Compound & Case & Functional & Remark & Result \\
\hline
aminated (001) surface of monoclinic HfO$_2$ with bridging NH$_2$ and OH densities of 3.8 and 3.8 nm⁻², respectively & reaction MoF6 → MoF5* + F*, at a gas pressure of 10 Pa, in a 1.06 nm² simulation cell & transition-state theory on rev-vdW-DF2//r2SCAN+rVV10 & this method missed its lab check on sticking probabilities; other bonds change too; the slab has a lower form & log10 of the reverse rate constant in s⁻¹ (250 °C) 2.2 \\
amorphous Al$_2$O$_3$ with 7.2 OH/nm² & reaction C10H23OSi* + H2 → C10H24OSi + H* at a full inhibitor layer of (dimethylamino)dimethyl(octyl)silane (bound by SiMe2(nOct)(NMe2) + H* → SiC10H23* + C2H7N; 2.7 per nm²), at a gas pressure of 10 Pa, in a 1.11 nm² simulation cell & transition-state theory on ωB97M-V//r2SCAN+rVV10 & r2SCAN+rVV10 missed its lab check on layers' densities and losses; crowded by its periodic images; includes a surface proton's move; one patch of a glass that a learned potential made; the loss may only thin the layer; the slab has a lower form & log10 of the net rate per site in s⁻¹, ignoring competing reactions (150 °C) -22.8; log10 of the net rate per site in s⁻¹, ignoring competing reactions (250 °C) -16.3; log10 of the net rate per site in s⁻¹, ignoring competing reactions (350 °C) -12.2; log10 of the net rate per site in s⁻¹, ignoring competing reactions (450 °C) -9.9 \\
bare TiC(100) surface & bis(ethylcyclopentadienyl)ruthenium adsorbed on a full inhibitor layer of butanethiol (bound by BuSH → C4H9S* + H*; 2.5 per nm²), less one molecule per cell,, 1.21 nm² periodic slab model & r2SCAN+rVV10 & not checked against measurements & molecular adsorption energy (negative if bound) -1.23 eV \\
Si(100)-(2×1), with one NH2 and one H on each dimer, and every NH2 on the same side of the row versus methylated amorphous SiO2 (a model of SiOCH), with 2.8 Si-CH3 and 1.4 OH per nm² & initial uptake of tricarbonyl(2,3-dimethylbutadiene)ruthenium with no inhibitor, at 10 Pa precursor & transition-state theory on ωB97M-V//r2SCAN+rVV10 (no better than guessing on published processes) & r2SCAN+rVV10 missed its lab check on sticking probabilities; first steps on ideal surfaces, not a film's selectivity; one patch of a glass that a learned potential made; the limits are for a further step that takes 1 s or no time; the slab may have a lower form; this approach missed its lab check on selectivity; uptake on SiOCH may be too low & lower limit of log10 of the uptake rate on nitrided Si over that on SiOCH (250 °C) -3.0; lower limit of log10 of the uptake rate on nitrided Si over that on SiOCH (350 °C) -2.2; upper limit of log10 of the uptake rate on nitrided Si over that on SiOCH (250 °C) -1.4; upper limit of log10 of the uptake rate on nitrided Si over that on SiOCH (350 °C) 0.6 \\